First-principles data

compound  space group  method  electric field gradient V_zz at P [×10²¹ V/m²]  asymmetry parameter of the electric field gradient at P
TlHPO3  P2_1/c, monoclinic  r²SCAN  3.75  0.27